{"compound": "CuHg2GaS4", "space_group": "I-4", "method": "SevenNet-0 (machine-learned potential)", "arithmetic mean of the Voigt and Reuss shear moduli [GPa]": 18.22, "Hill Young's modulus EH [GPa]": 49.51, "elastic stiffness c11 [GPa]": 74.11, "elastic stiffness c12 [GPa]": 51.47, "elastic stiffness c13 [GPa]": 50.96, "elastic stiffness c33 [GPa]": 69.69}
{"compound": "SrAuP", "space_group": "P2_13", "system": "(0 0 1) surface, 13.1 Å thin film", "method": "SevenNet-0 (machine-learned potential)", "E_surf [J/m²]": 0.6}
{"compound": "YCu2As2", "space_group": "P-3m1", "system": "(11-20) surface, 8.1 Å thin film", "method": "PBEsol", "vacuum work function [eV]": 4.4}
{"compound": "V2ZnN", "space_group": "R-3m", "system": "neutral vacant N site, cell size N_atoms = 28", "method": "OFR2", "density of states N(E) averaged over approximately EF ± 0.4 eV [states/eV per atom]": 0.664}
{"compound": "CoPt4Ni4", "space_group": "I4/mmm", "method": "OFR2", "density of states N(E) averaged over approximately EF ± 0.4 eV [states/eV per atom]": 1.289, "spin polarization around the Fermi energy [%]": -52.86, "maximum site-projected spin moment [Bohr magnetons]": 1.947}
{"compound": "Y4ScS4", "space_group": "I4/m", "system": "(1 1 0) surface, 11.9 Å thin film", "method": "TASK", "vacuum work function [eV]": 1.8}
{"compound": "Ba2NiGe", "space_group": "R3m", "system": "(11-20) surface, 4.3 Å thin film", "method": "mTASK", "density of states N(E) averaged over approximately EF ± 0.2 eV [states/eV per atom]": 0.896}
{"compound": "PdZn5", "space_group": "Cmmm", "system": "(0 1 0) surface, 17.3 Å thin film", "method": "r²SCAN", "density of states N(E) averaged over approximately EF ± 0.2 eV [states/eV per atom]": 0.271}
{"compound": "ScMnRh2", "space_group": "P4/mmm", "system": "Zr on the Sc site, substituted fraction x = 1/8", "method": "PBEsol", "energy of substitution [eV]": 0.1}
{"compound": "Pd3NiSe8", "space_group": "C2/m", "system": "Cl on the Se site (site 2 of 3), substituted fraction x = 1/24", "method": "LDA", "density of states N(E) averaged over approximately EF ± 0.4 eV [states/eV per atom]": 0.449}
{"compound": "Cs2SnCl3Br", "space_group": "I4mm", "system": "Ga substituting for Sn, 1 in 5", "method": "r²SCAN", "a-axis length [Å]": 5.456, "unit-cell edge length c [Å]": 17.80, "⟨d⟩ from the doped site to its 6 NNs [Å]": 2.646, "volume change per atom [%]": -3.371}
{"compound": "Fe3Co2Pt4Ni", "space_group": "Pmm2", "method": "r²SCAN", "theoretical energy gap [eV]": 0.0}
{"compound": "Hf", "space_group": "Im-3m", "method": "MS2", "density of states N(E) averaged over approximately EF ± 0.4 eV [states/eV per atom]": 1.914}
{"compound": "NbIr", "space_group": "P4/mmm", "system": "(1 0 1) surface, 6.9 Å thin film", "experiment": "bulk NbIr (phase not stated): band gap = 0 eV (a metal, no gap)", "method": "HISS", "theoretical energy gap [eV]": 0.0}
{"compound": "VWMoRu", "space_group": "F-43m", "method": "r²SCAN+SOC", "E_form [eV atom⁻¹]": -0.1}
{"compound": "Sc6SiSe5", "space_group": "C2/m", "system": "(010) surface, 5.7 Å film", "method": "HSE06", "vacuum work function [eV]": 2.9}
{"compound": "BPSe4", "space_group": "I-4", "system": "(1 0 0) surface, 11.2 Å thin film", "method": "TM", "E_surf [J/m²]": 0.4}
{"compound": "Sr2MoO4", "space_group": "Fmmm", "method": "TM", "cell volume per atom [A^3/atom]": 14}
{"compound": "Li3SbO4", "space_group": "P2/c", "system": "(110) surface, 7.6 Å film", "method": "PBEsol", "electron affinity [eV]": 3.1}
{"compound": "Sc3ZrSb2", "space_group": "P-4m2", "system": "neutral Sc-on-Zr antisite, 24-atom cell, from the pure elements", "method": "PBEsol", "E_form [eV]": -0.2}
{"compound": "YCu4Ga", "space_group": "Cmmm", "system": "Zn on the Ga site, substituted fraction x = 1/6", "method": "HSE06", "density of states N(E) averaged over approximately EF ± 0.4 eV [states/eV per atom]": 0.385}
{"compound": "Ta4Nb3", "space_group": "R-3m", "system": "(0001) surface, 13.2 Å thin film", "method": "LDA", "vacuum work function [eV]": 4.2}
{"compound": "Cu2NiZnTe4", "space_group": "I-42m", "system": "Se on the Te site, substituted fraction x = 1/16", "method": "HSE06", "density of states N(E) averaged over approximately EF ± 0.4 eV [states/eV per atom]": 0.475}
{"compound": "Al2GaP2As", "space_group": "Imm2", "system": "Mg substituting for Al (next to 2 As and 2 P), 1 in 10", "method": "r²SCAN", "a-axis length [Å]": 3.939, "lattice parameter b [Å]": 3.890, "unit-cell edge length c [Å]": 16.76, "⟨d⟩ from the doped site to its 4 NNs [Å]": 2.525, "volume change per atom [%]": 1.042}
{"compound": "tI32-BaGe3", "system": "Ca on the Ba site (12-fold site), substituted fraction x = 1/8", "method": "r²SCAN", "density of states N(E) averaged over approximately EF ± 0.4 eV [states/eV per atom]": 0.375}
{"compound": "NbPtSi", "space_group": "Pnma", "system": "(0 0 1) surface, 11.0 Å thin film", "method": "HSE06", "remark": "doubtful: it includes the strain energy of another functional's geometry", "E_surf [J/m²]": 2.4}
{"compound": "Au2Ag", "space_group": "Pnma", "method": "MACE-MPA-0 (machine-learned potential)", "E_form [eV atom⁻¹]": 0.0}
{"compound": "Ba2Au2Sn", "space_group": "Immm", "system": "(100) surface, 9.5 Å film", "method": "r²SCAN", "remark": "doubtful", "density of states N(E) averaged over approximately EF ± 0.2 eV [states/eV per atom]": 0.487}
{"compound": "Re3SnS4Te4", "space_group": "R3m", "method": "OFR2", "density of states N(E) averaged over approximately EF ± 0.4 eV [states/eV per atom]": 0.422}
{"compound": "BaMgS2", "space_group": "Pmmn", "system": "(1 0 0) surface, 12.5 Å thin film", "method": "PBEsol", "E_surf [J/m²]": 0.6}
{"compound": "skippenite (Bi2Se2Te)", "system": "As on the Bi site, substituted fraction x = 1/14", "method": "r²SCAN+rVV10", "energy of substitution [eV]": 0.9}
{"compound": "Mg3Hf2", "space_group": "R-3m", "method": "PET-MAD-S 1.6 (machine-learned potential)", "lowest Γ-point phonon frequency excluding acoustic modes (imaginary reported as negative) [cm-1]": 52.16}